Simulation summary

According to r2SCAN meta-GGA, ordered Mn2Ga0.5Al0.5 (No. 65) has a theoretical band gap of 0.00 eV.

According to DFT (PBEsol), RhPd5 (P4/mmm) has a theoretical band gap of 0.00 eV.

At the DFT-LDA level, the (001) surface of KAlS2 (C2/c) (10.1 Å film) shows a theoretical band gap of 3.14 eV.

At the N12 level, a 2D sheet of Ta2Pt3S2Se8 (No. 12) (N = 2 layers) shows a theoretical band gap of 0.00 eV.

At the HSE06 hybrid DFT level, a (001)-oriented SrGeN2 surface (No. 14) (t_film = 7.9 Å) shows a theoretical band gap of 2.35 eV.

According to DFT (PBEsol), the (100) surface of SrRh2As2 (I4/mmm) (4.0 Å film) has a theoretical band gap of 0.00 eV.

According to HSE06 hybrid DFT, a (100)-oriented YbCuAs2 surface (No. 129) (t_film = 5.8 Å) has a theoretical band gap of 0.00 eV.

At the HSE06 hybrid DFT level, the (10-10) surface of RhGe4 (P3121) (3.6 Å film) shows a theoretical band gap of 0.00 eV. When bulk RhGe4 (hexagonal, P3121) is measured, the band gap is 0 eV (a metal, no gap).

According to DFT (PBEsol), a (100)-oriented HfGaAl surface (No. 129) (t_film = 5.8 Å) has a theoretical band gap of 0.00 eV.

At the HISS level, IrRhCoNi (No. 160) shows a theoretical band gap of 0.00 eV.

According to HSE06 hybrid DFT, a (100)-oriented SnGe4Si surface (No. 119) (film thickness: 4.1 Å, termination: H) has a theoretical band gap of 2.23 eV.

At the DFT (PBEsol) level, the (11-20) surface of InAl4P4As (R3m) (4.0 Å film) shows a theoretical band gap of 2.04 eV.